Calculated properties

[DFT (r2SCAN)] LuAu2Zn (space group No. 225): shear modulus = 5 GPa, Young's modulus = 16 GPa
[DFT (r2SCAN)] Eu2ScP2Cl (space group No. 164): shear modulus = 35.6 GPa, Young's modulus = 87 GPa
[DFT (r2SCAN)] GdW2BeB5 (space group No. 194): shear modulus = 210 GPa, Young's modulus = 492 GPa
[DFT (r2SCAN)] CaIrCd2 (space group Cmcm): shear modulus = 28 GPa, Young's modulus = 75 GPa
[DFT (r2SCAN)] U2Hf (space group No. 191), ISPIN = 1: shear modulus = 102 GPa, Young's modulus = 237 GPa
[r2SCAN+rVV10] Ag2HgO2 (space group P41212): shear modulus = 16 GPa, Young's modulus = 43 GPa
[DFT (r2SCAN)] RhSn (space group P213): shear modulus = 63 GPa, Young's modulus = 166 GPa
[DFT (r2SCAN)] Hf2MoHg (space group No. 225), ISPIN = 1: shear modulus = 50 GPa, Young's modulus = 136 GPa
[DFT (r2SCAN)] Be6B2O9 (space group No. 1): shear modulus = 164 GPa, Young's modulus = 394 GPa
[DFT (r2SCAN)] 1144-type KCaFe4As4: shear modulus = 24 GPa, Young's modulus = 61 GPa
[DFT-PBE] VBeAl2 (space group No. 129): shear modulus = 92 GPa, Young's modulus = 220 GPa
[DFT (r2SCAN)] CsNa3Th2F12 (space group R3): shear modulus = 9.4 GPa, Young's modulus = 24.6 GPa
[DFT (r2SCAN)] CaB2O4 (space group C2): shear modulus = 110 GPa, Young's modulus = 271 GPa
[DFT (r2SCAN)] Ce3V2N6 (space group No. 139): shear modulus = 102 GPa, Young's modulus = 255 GPa
[DFT (r2SCAN)] YMgBC2 (space group C2/m), no spin: shear modulus = 55 GPa, Young's modulus = 141 GPa
[DFT-PBE] Ca2AlSbO6 (space group Fm-3m): shear modulus = 99 GPa, Young's modulus = 247 GPa
[r2SCAN+rVV10] KScS2 (space group No. 194): shear modulus = 35.3 GPa, Young's modulus = 87.4 GPa
[r2SCAN+rVV10] Sn9Si16O30S20 (space group No. 2): shear modulus = 17 GPa, Young's modulus = 43 GPa
[DFT (r2SCAN)] Ba4Mg2O3N2 (space group No. 164): shear modulus = 44.6 GPa, Young's modulus = 113 GPa
[DFT (r2SCAN)] L10 MnGa (space group P4/mmm): shear modulus = 69 GPa, Young's modulus = 168 GPa
[DFT (r2SCAN)] PtIn2Te4 (space group No. 87): shear modulus = 17 GPa, Young's modulus = 40 GPa
[DFT (r2SCAN)] TlGdSe2 (space group R-3m): shear modulus = 24 GPa, Young's modulus = 61 GPa
[DFT-PBE] Sm2ZrN3 (space group No. 164): shear modulus = 122 GPa, Young's modulus = 299 GPa
[r2SCAN+U] GdCrO4 (space group I41/amd): shear modulus = 46 GPa, Young's modulus = 124 GPa
[DFT (r2SCAN)] Li2ZrSiO5 (space group No. 129): shear modulus = 70.1 GPa, Young's modulus = 178 GPa
[DFT (r2SCAN)] Li3Ni4PtGa2 (space group No. 166): shear modulus = 59 GPa, Young's modulus = 154 GPa
[DFT (r2SCAN)] SrNi4Si2 (space group I4/mcm): shear modulus = 41.4 GPa, Young's modulus = 113 GPa
[DFT (r2SCAN)] CoPdP (space group No. 129): shear modulus = 72 GPa, Young's modulus = 194 GPa
[DFT (r2SCAN)] Ti2ReIr (space group No. 225): shear modulus = 132 GPa, Young's modulus = 337 GPa
[DFT (r2SCAN)] ZrVSi (space group P4/nmm): shear modulus = 78.2 GPa, Young's modulus = 202 GPa
[DFT (r2SCAN)] Y3NiPd2Al3 (space group P-62m): shear modulus = 39 GPa, Young's modulus = 103 GPa
[r2SCAN+U] α-GaF3: shear modulus = 50.7 GPa, Young's modulus = 109 GPa